Computed values

| Crystal | Theory | Remark | Energy of the singlet relative to the triplet [kJ/mol] |
|---|---|---|---|
| gaseous ReCl4I | PW6B95-D3(BJ)//ωB97X-D3(BJ) | the singlet is spin-contaminated, so the true gap may be twice this; strong spin-orbit coupling is left out | 27.6 |